First-principles data

Task: estimate the r2SCAN+rVV10 result for a gain peak (mostly the antisymmetric C-H stretch of CH3 bonded to C) in the infrared difference spectrum (after less before, reacting groups only, field normal to the surface, 20 cm-1 line width) of the step O-SiMe3* + ZnEt2 → O-ZnEt* + SiMe3Et (earlier: SiMe3(NMe2) binds at O-H and loses NMe2 as HNMe2) on α-cristobalite SiO2(101) with 4.9 single silanols per nm² (1.6 nm² cell) (remark: such values missed their lab check in r2SCAN+rVV10; the product may have lower forms).
Answer: ω<sub>harm</sub> 3060 cm⁻¹